Calculated properties

rock-salt SrS in Fm-3m, (110) surface, 6.3 Å film by MS2 => ionisation energy 3.8 eV
ordered Mg0.4Zn0.2Cd0.4O in Cm, No. 8 by r²SCAN => heat of formation -2.0 eV per atom
ordered Mg0.5Zn0.5S in Pmn2_1, No. 31, (110) facet, t_film = 10.1 Å by PBEsol => ionisation energy 6.2 eV
HgI2Cl in P1, No. 1, Te substitutional on I (TeI) (site 3 of 4), 1-in-16 replacement by r2SCAN+D3(BJ) => total spin magnetic moment of the cell 1 μ_B, max. atomic spin moment ms 0.409 μ_B
ordered Hf0.75Ti0.25As in P3m1, No. 156, (11-20) facet, t_film = 3.7 Å by HSE06 => WF 4.6 eV
Pt3Ag5 in R-3m, Au substituting for Ag (site 1 of 3), 1 in 20 by HSE06 => DOS within ~0.4 eV of EF 0.301 states/eV per atom
CoO8Cl2 in R-3, No. 148, 2D sheet, 2 ML by r2SCAN+rVV10 => ionisation energy 7.7 eV
NbV2B6 in R-3m by LDA (remark: doubtful: it includes the strain energy of another functional's geometry) => heat of formation -0.7 eV per atom
Cd2MgSeTe2 in C2, No. 5, neutral interstitial Li (Li_i), relative to the pure elements, supercell of 24 atoms by HSE06 (remark: doubtful: it includes the strain energy of another functional's geometry) => formation energy 0.2 eV
Sr2IrCuO6 in I4/m by LDA (remark: not the ground state; doubtful: it includes the strain energy of another functional's geometry) => heat of formation -2.0 eV per atom
AgBSe2, Ge substitutional on B (GeB) in a sheet, 1-in-8 replacement by HSE06 (remark: doubtful) => ionisation energy 5.6 eV
CuSr2 in C2/m, No. 12 by HSE06 => DOS within ~0.4 eV of EF 0.671 states/eV per atom
PdSbF6 in Fm-3m, No. 225, (001) facet, t_film = 4.2 Å by PET-MAD-S 1.6 (machine-learned potential) => γ_surf 0.1 J/m2
InAl3As2Sb2 in R3m, (11-20) surface, 10.6 Å film by HSE06 => computed direct gap Eg,dir 1.632 eV
VNbCSn in P-6m2, No. 187 by r²SCAN => heat of formation -0.4 eV per atom
Pt3TeSSe4 in P3m1, No. 156, neutral S vacancy defect (VS), relative to the pure elements, supercell of 36 atoms by r2SCAN+D3(BJ) => formation energy 1.6 eV